one F atom replacing one O atom in a-InGaZnO4 at a reduced density of 5.53 g/cm³, O site with d(O–Ga) = 1.85 Å and d(O–Zn) = 1.87, 1.97 Å in the defect-free cell by r2SCAN meta-GGA (remark: a learned potential made the glass; not checked against measurements; one site in one model; in a larger cell the conduction band may take its electrons; includes a lasting rearrangement of the glass) -> charge-state transition level (+1/-1) under the CBM -1.03 eV
substitutional nitrogen impurity (N_O) in an amorphous oxide of In and Ga in the atomic ratio 1:2, O site with d(O–Ga) = 1.82 Å and d(O–In) = 2.10, 2.21 Å in the defect-free cell by HSE06 hybrid DFT (remark: a learned potential made the glass; not checked against measurements, and a related check on crystals missed; a single hole may be bound too weakly; one site in one model) -> charge-state transition level (+1/0) under the CBM 1.54 eV, charge-state transition level (0/-1) under the CBM 0.87 eV, charge-state transition level (+1/0) referenced to the VBM 1.26 eV, charge-state transition level (0/-1) referenced to the VBM 1.93 eV
O interstitial in amorphous In-Ga-Zn-O (In:Ga:Zn = 3:2:1), at a site where it rests at charge 0 as a peroxide ion, with O bonded to Ga at 1.91 Å, In at 2.16 Å, and O bonded to Zn at 1.98 Å, Ga at 2.01 Å by r2SCAN meta-GGA (remark: a learned potential made the glass; not checked against measurements, and a related check on crystals missed; a single hole may be bound too weakly; one site in one model) -> charge-state transition level (0/-1) under the CBM 0.52 eV, charge-state transition level (-1/-2) under the CBM 0.99 eV, charge-state transition level (0/-1) referenced to the VBM 0.84 eV, charge-state transition level (-1/-2) referenced to the VBM 0.37 eV
fluorine substituting for oxygen in amorphous Ga2O3, at an O site with original Ga–O bond lengths of 1.81, 1.87 and 1.92 Å by HISS (remark: a learned potential made the glass; not checked against measurements; one site in one model; includes a lasting rearrangement of the glass) -> charge-state transition level (+1/-1) under the CBM 0.48 eV